Computed values

According to LDA, Co3NiGe4 [R3] ((0001) in-plane biaxial strain of -1.6%) has a theoretical Eg of 0.0 eV.
At the PBEsol level, GeSi3 [Pmn21] ((001) in-plane biaxial strain of +0.75%) shows a maximum first-shell bond length around germanium of 2.410 angstrom and a lattice strain perpendicular to the (001) planes of -0.593 %.
According to PBE, Ag2GaAlS4 [Ama2] has a formation energy of -0.5 eV atom⁻¹.
According to optB88-vdW, CrTiCN [R3m] has a DOS near EF (about ±0.2 eV) of 0.679 states/eV per atom, an average vF of 2.567 10⁵ m/s, a spin polarization near EF of 42.58 % and a maximum site-projected spin moment of 1.681 μB.
At the SevenNet-0 (machine-learned potential) level, SiSn [Cm] (uniaxially strained by -0.75% along [010]) shows a volume of 27 Å^3/atom.
According to PBE, Mn4AuZn3 [P4/mmm] (uniaxially strained by +0.5% along [100]) has a DOS near EF (about ±0.2 eV) of 0.613 states/eV per atom, a spin polarization near EF of -33.79 %, a maximum site-projected spin moment of 3.631 μB, a strain energy per atom of 0.030 meV/atom and a σ (uniaxial, tension positive) of 0.092 GPa.
According to PBE+D3(BJ), Ga2Sb2Se3Te3 [Cm] has a formation energy of -0.2 eV atom⁻¹.
According to PBEsol, Ta2NbC3 [C2/m] has a theoretical Eg of 0.0 eV.
At the MACE-MPA-0 (machine-learned potential) level, Hf3NbO8 [P2/m] shows a K0 of 210 GPa.
According to LDA, Na3CuO3 [P42/mnm] ((110) in-plane biaxial strain of +1.5%) (remark: doubtful) has a hole conductivity effective mass (directional harmonic mean) of 6.058 m_e.
At the r2SCAN level, Sr4IBr7 [Cm] shows a mass per unit volume of 3.643 g/cm³, a mean nearest-neighbor separation of 3.071 angstrom, a unit-cell edge length a of 13.93 angstrom, a unit-cell edge length b of 9.354 angstrom, a cell parameter along the c axis of 9.922 angstrom and a conventional unit-cell parameter β of 133.0 degrees.
According to r2SCAN, SnSiO4 [Cc] (-1.5% uniaxial strain along [100], other dimensions held) (remark: doubtful) has a hole conductivity effective mass (directional harmonic mean) of 5.091 m_e.
According to PBE, GdFePt [Imma] has a unit-cell edge length a of 5.087 angstrom, a unit-cell edge length b of 5.571 angstrom, a cell parameter along the c axis of 7.588 angstrom, a mass per unit volume of 12.61 g/cm³, a mean nearest-neighbor separation of 2.753 angstrom and a min. Gd–1NN distance of 3.040 angstrom.
According to PBEsol, InAl3AsSb3 [Cm] has an effective mass of electrons of 0.08 m_e.
According to r²SCAN+rVV10, FeMo2 [P-3m1] (P-3m1 order with 42% unlike pairs) has a magnetization M of 0.8 μB/atom.
According to vdW-DF-cx, cubic lead hafnate [Pm-3m] (Pmmm initial structure) has a total-energy difference E − E_Pm-3m of 0.00 meV/atom.